DFT results

At the HSE level, W3P2N (space group R32) shows a density of states within about 0.4 eV of the Fermi energy of 0.403 states/eV per atom.
According to GGA-PBEsol, Ga₂InP₃ (space group I4̄m2) ((001) in-plane biaxial strain of -3%) has an elastic strain energy of 16.20 meV/atom and a mean in-plane stress σ∥ (positive = tensile) of -3.959 GPa.
According to SCAN0, strontium aluminum tantalate (space group I4/m) (in the unit cell of Sr₂AlBiO₆) (remark: doubtful) has a theoretical smallest valence-to-conduction band gap at the same k-point of 6.179 eV.
At the PET-MAD-S 1.6 (machine-learned potential) level, AlGaPSb (space group P222₁) shows an isotropic aggregate VS of 2.898 km/s and a θD^el of 330.2 K.